First-principles data

Crystal; Space group; System; Method; Remark; Calculated E_gap [eV]
BaMgS2O8; R-3; -; GW (G0W0@HSE06); -; 9.64
CaPbSe2; R-3m; -; HSE06; -; 2.02
SrAg2Si2; I4/mmm; constrained to the SrAg2Zn2 lattice; HSE06; -; 0.00
RbTlPdF3Br; Pm; ε_biax = +2% in the (001) plane; rVV10; -; 1.28
KGaSe2; C2/c; ε_biax = +1.6% in the (001) plane; r²SCANh; -; 3.53
Cs3Li3P2; R-3m; -; HSE06; -; 1.95
Al5P4Sb; R3m; ε_biax = +0.5% in the (0001) plane; AM05; doubtful: the gap is so narrow that the bands may be crossed or inverted; 0.07
Ti3Pt2PdIn2Al; Amm2; -; PBEsol+DMFT; -; 0.00